Simulation summary

compound	symmetry	functional	result
Sc5RuGa4 intermetallic	P4/mmm, no. 123	r²SCAN	ωp 3.31 eV; rms Fermi velocity ⟨v_F²⟩^(1/2) 4.51 ×10⁵ m/s; bulk resistivity × electron mean free path 22.7 ×10⁻¹⁶ Ω m²; lowest plasma frequency ωp 3.04 eV; ωp,max 3.44 eV; ρ0λ along the best axis 22.2 ×10⁻¹⁶ Ω m²
Sc2FeCuC	P4/mmm	r²SCAN	ωp 2.91 eV; rms Fermi velocity ⟨v_F²⟩^(1/2) 3.82 ×10⁵ m/s; bulk resistivity × electron mean free path 23.8 ×10⁻¹⁶ Ω m²; lowest plasma frequency ωp 2.77 eV; ωp,max 3.16 eV; ρ0λ along the best axis 20.9 ×10⁻¹⁶ Ω m²
Sc4Ni2PdIn intermetallic	R-3m, no. 166	r²SCAN	ωp 4.05 eV; rms Fermi velocity ⟨v_F²⟩^(1/2) 4.66 ×10⁵ m/s; bulk resistivity × electron mean free path 14.5 ×10⁻¹⁶ Ω m²; lowest plasma frequency ωp 3.73 eV; ωp,max 4.20 eV; ρ0λ along the best axis 13.5 ×10⁻¹⁶ Ω m²
BaMg3Ga2	Immm	r²SCAN	ωp 3.41 eV; rms Fermi velocity ⟨v_F²⟩^(1/2) 5.52 ×10⁵ m/s; bulk resistivity × electron mean free path 24.9 ×10⁻¹⁶ Ω m²; lowest plasma frequency ωp 2.70 eV; ωp,max 4.42 eV; ρ0λ along the best axis 16.7 ×10⁻¹⁶ Ω m²
nickel aluminum selenide Ni5AlSe8	F-43m, no. 216	r²SCAN	ωp 2.48 eV; rms Fermi velocity ⟨v_F²⟩^(1/2) 3.47 ×10⁵ m/s; bulk resistivity × electron mean free path 30.5 ×10⁻¹⁶ Ω m²; transport spin polarization 100 %
Pt4AuZn5 intermetallic	P4/mmm, no. 123	r²SCAN	ωp 6.97 eV; rms Fermi velocity ⟨v_F²⟩^(1/2) 11.0 ×10⁵ m/s; bulk resistivity × electron mean free path 12.1 ×10⁻¹⁶ Ω m²; lowest plasma frequency ωp 6.42 eV; ωp,max 7.96 eV; ρ0λ along the best axis 10.7 ×10⁻¹⁶ Ω m²
MgZrIn intermetallic	Amm2, no. 38	r²SCAN	ωp 3.52 eV; rms Fermi velocity ⟨v_F²⟩^(1/2) 5.29 ×10⁵ m/s; bulk resistivity × electron mean free path 21.8 ×10⁻¹⁶ Ω m²; lowest plasma frequency ωp 2.78 eV; ωp,max 4.42 eV; ρ0λ along the best axis 13.6 ×10⁻¹⁶ Ω m²
Hf2VGa2 intermetallic	P4/mbm, no. 127	r²SCAN	ωp 1.81 eV; rms Fermi velocity ⟨v_F²⟩^(1/2) 2.61 ×10⁵ m/s; bulk resistivity × electron mean free path 42.3 ×10⁻¹⁶ Ω m²; lowest plasma frequency ωp 1.46 eV; ωp,max 1.96 eV; ρ0λ along the best axis 35.3 ×10⁻¹⁶ Ω m²
NbVPt2 intermetallic	Cmmm, no. 65	r²SCAN	ωp 4.49 eV; rms Fermi velocity ⟨v_F²⟩^(1/2) 4.37 ×10⁵ m/s; bulk resistivity × electron mean free path 11.9 ×10⁻¹⁶ Ω m²; lowest plasma frequency ωp 4.31 eV; ωp,max 4.82 eV; ρ0λ along the best axis 11.8 ×10⁻¹⁶ Ω m²
La4BiTe3	I4/mmm	r2SCAN+rVV10	ωp 4.15 eV; rms Fermi velocity ⟨v_F²⟩^(1/2) 6.24 ×10⁵ m/s; bulk resistivity × electron mean free path 18.4 ×10⁻¹⁶ Ω m²; lowest plasma frequency ωp 3.73 eV; ωp,max 4.35 eV; ρ0λ along the best axis 17.0 ×10⁻¹⁶ Ω m²
Ru3RhAl4 intermetallic	P4/mmm, no. 123	r²SCAN	ωp 6.16 eV; rms Fermi velocity ⟨v_F²⟩^(1/2) 5.47 ×10⁵ m/s; bulk resistivity × electron mean free path 8.45 ×10⁻¹⁶ Ω m²; lowest plasma frequency ωp 4.71 eV; ωp,max 6.78 eV; ρ0λ along the best axis 6.88 ×10⁻¹⁶ Ω m²
LaY2Pt9 intermetallic	R-3m, no. 166	r²SCAN	ωp 3.08 eV; rms Fermi velocity ⟨v_F²⟩^(1/2) 2.87 ×10⁵ m/s; bulk resistivity × electron mean free path 16.5 ×10⁻¹⁶ Ω m²; lowest plasma frequency ωp 2.56 eV; ωp,max 3.32 eV; ρ0λ along the best axis 14.6 ×10⁻¹⁶ Ω m²
LaCu2Al2 intermetallic	I4/mmm, no. 139	r²SCAN	ωp 5.12 eV; rms Fermi velocity ⟨v_F²⟩^(1/2) 5.78 ×10⁵ m/s; bulk resistivity × electron mean free path 11.7 ×10⁻¹⁶ Ω m²; lowest plasma frequency ωp 5.08 eV; ωp,max 5.19 eV; ρ0λ along the best axis 11.5 ×10⁻¹⁶ Ω m²
Nb2O3F3	R-3m	r²SCAN	ωp 3.43 eV; rms Fermi velocity ⟨v_F²⟩^(1/2) 4.69 ×10⁵ m/s; bulk resistivity × electron mean free path 19.8 ×10⁻¹⁶ Ω m²; lowest plasma frequency ωp 2.82 eV; ωp,max 3.70 eV; ρ0λ along the best axis 17.7 ×10⁻¹⁶ Ω m²
VMn2Fe5 intermetallic	I4/mmm, no. 139	r²SCAN	ωp 3.66 eV; rms Fermi velocity ⟨v_F²⟩^(1/2) 2.98 ×10⁵ m/s; bulk resistivity × electron mean free path 13.3 ×10⁻¹⁶ Ω m²; lowest plasma frequency ωp 3.10 eV; ωp,max 3.90 eV; ρ0λ along the best axis 11.3 ×10⁻¹⁶ Ω m²
ReOF3	P4_2/mnm, no. 136	r2SCAN+rVV10	ωp 3.75 eV; rms Fermi velocity ⟨v_F²⟩^(1/2) 5.49 ×10⁵ m/s; bulk resistivity × electron mean free path 20.9 ×10⁻¹⁶ Ω m²; lowest plasma frequency ωp 0.03 eV; ωp,max 6.50 eV; ρ0λ along the best axis 6.98 ×10⁻¹⁶ Ω m²